surface reaction RhH(PF3)4(ads) → RhH(PF3)3(ads) + PF3(ads) on CO-covered Rh(111) (5.7 CO per nm²), periodic surface cell of 1.57 square nanometres; r2SCAN+rVV10//rev-vdW-DF2 (remark: the same calculation in rev-vdW-DF2 missed its lab check on clean surfaces' barriers; the slab's lower magnetic state isn't used); reaction barrier measured from the adsorbed reactant: 0.09 eV
CH3CH2I* → C2H5* + I* on Mo(110) precovered with 10.7 F/nm², periodic surface cell of 1.12 square nanometres; RPBE//rev-vdW-DF2 (remark: the layer has a lower arrangement that the search missed; the layer rearranges into a higher form than its reference, and a lower one may exist; further bonds break past the saddle); reaction barrier measured from the adsorbed reactant: 0.37 eV; coverage-induced shift of the transition-state energy from its clean-surface value, both relative to the gas phase: 0.55 eV
CH3CH2I* dissociation to C2H5* + I* on CH2CHCH2/Ru(0001) with 2.9 CH2CHCH2 species/nm², periodic surface cell of 1.02 square nanometres; r2SCAN+rVV10//rev-vdW-DF2 (remark: the same calculation in rev-vdW-DF2 missed its lab check on clean surfaces' barriers; the program warned about an electronic state); reaction barrier measured from the adsorbed reactant: 0.08 eV; Ea,rev (from separately adsorbed products): 1.97 eV; coverage-induced shift of the transition-state energy from its clean-surface value, both relative to the gas phase: 0.26 eV
dissociation of adsorbed SiI3 into adsorbed SiI2 and adsorbed I on the Si-terminated (021) surface of C49-TiSi2 (indexed with a < c < b); optB88-vdW//rev-vdW-DF2 (remark: the same calculation in rev-vdW-DF2 missed its lab check; the surface itself rearranges; an adsorbate has partly split; DFT didn't follow the whole path; the saddle is mainly another motion than the bond's breaking); reaction barrier measured from the adsorbed reactant: 0.11 eV
splitting of adsorbed CoH(PF3)4 into adsorbed Co(PF3)4 and one hydrogen adatom on Si-terminated CoSi2(111) with silicon predeposited at an areal density of 6.1 atoms/nm², periodic surface cell of 1.49 square nanometres; r2SCAN+rVV10//rev-vdW-DF2 (remark: the same calculation in rev-vdW-DF2 missed its lab check on clean surfaces' barriers; the barrier may be too low, as DFT didn't follow the whole path); reaction barrier measured from the adsorbed reactant: 0.54 eV; ETS relative to the gas-phase reactant: -0.21 eV
surface reaction CH3CH(CH3)OH* → CH3C(CH3)OH* + H* on the (111) face of iridium at an initial methylcyclopentadienyl (MeCp) coverage of 1.9 nm⁻², periodic surface cell of 1.61 square nanometres; rev-vdW-DF2 (remark: this method missed its lab check on clean surfaces' barriers); reaction barrier measured from the adsorbed reactant: 0.72 eV
splitting of chemisorbed NH2 into adsorbed NH and a hydrogen adatom on Al-terminated NiAl(100); RPBE//rev-vdW-DF2; reaction barrier measured from the adsorbed reactant: 1.36 eV
reaction HfH(cyclo[CCHCHCHCH])(NH)Cl* → HfH(cyclo[CCHCHCHCH])(NH)* + Cl* on Hf/N-terminated HfN(100); RPBE//rev-vdW-DF2; reaction barrier measured from the adsorbed reactant: 0.06 eV
Me-amd ligand loss from AlH(Me-amd)* to give AlH* and Me-amd* on RuAl(110) with Al/Ru termination, Me-amd: N,N'-dimethylacetamidinate; optB88-vdW//rev-vdW-DF2 (remark: the same calculation in rev-vdW-DF2 missed its lab check; only an estimate, as no saddle converged); reaction barrier measured from the adsorbed reactant: 1.05 eV